Within r2SCAN+U, Sr2CuO3 (Immm) is found to have a bulk modulus of 108 GPa.